Within r2SCAN, diffusion of interstitial Ga in sphalerite (zinc(II) sulfide) (path: the lowest for long-range travel, charge +3) (remark: a rival form or path lies close; not checked against measurements) is found to have an energy barrier to migration with the cell volume changed hydrostatically by -1.5% of 2.070 eV, an energy barrier to migration with the cell volume changed hydrostatically by +1.5% of 2.027 eV, an activation energy for migration in the most favorable orientation, (001) biaxial strain of -2% of 1.956 eV, an activation energy for migration in the most favorable orientation, (001) biaxial strain of +2% of 1.833 eV, an activation energy for migration in the most favorable orientation, uniaxially stressed along [110] to -1% strain of 2.017 eV and an activation energy for migration in the most favorable orientation, uniaxially stressed along [110] to +1% strain of 2.006 eV.

Diffusion of the Cd_Be-V_Be complex in bromellite (beryllia) (path: the lowest for long-range travel within one plane, charge -2) was studied in r2SCAN (remark: a rival form or path lies close; not checked against measurements), where its energy barrier to migration with the cell volume changed hydrostatically by -1.5% equals 2.133 eV, its energy barrier to migration with the cell volume changed hydrostatically by +1.5% equals 2.091 eV, its activation energy for migration under -2% biaxial strain in the (001) plane equals 2.023 eV, its activation energy for migration under +2% biaxial strain in the (001) plane equals 2.199 eV, its activation energy for migration in the most favorable orientation, uniaxially stressed along [100] to -1% strain equals 2.033 eV and its activation energy for migration in the most favorable orientation, uniaxially stressed along [100] to +1% strain equals 2.096 eV.

Within r2SCAN, diffusion of interstitial Co in calcium fluoride (#225) (path: the lowest for long-range travel, charge +1) (remark: the supercell may bias an open shell's anisotropy; not checked against measurements) is found to have an energy barrier to migration with the cell volume changed hydrostatically by -1.5% of 1.928 eV, an energy barrier to migration with the cell volume changed hydrostatically by +1.5% of 1.689 eV, an activation energy for migration in the most favorable orientation, (001) biaxial strain of -2% of 1.978 eV, an activation energy for migration in the most favorable orientation, (001) biaxial strain of +2% of 1.541 eV, an activation energy for migration in the most favorable orientation, uniaxially stressed along [110] to -1% strain of 1.770 eV and an activation energy for migration in the most favorable orientation, uniaxially stressed along [110] to +1% strain of 1.723 eV.

Within r2SCAN, diffusion of interstitial Pt in hafnon (hafnium orthosilicate) (path: the lowest for long-range travel along one line, charge 0) (remark: not checked against measurements) is found to have an energy barrier to migration with the cell volume changed hydrostatically by -1.5% of 0.854 eV, an energy barrier to migration with the cell volume changed hydrostatically by +1.5% of 0.767 eV, an activation energy for migration under -2% biaxial strain in the (001) plane of 0.926 eV, an activation energy for migration under +2% biaxial strain in the (001) plane of 0.643 eV, an activation energy for migration in the most favorable orientation, uniaxially stressed along [100] to -1% strain of 0.898 eV and an activation energy for migration in the most favorable orientation, uniaxially stressed along [100] to +1% strain of 0.816 eV.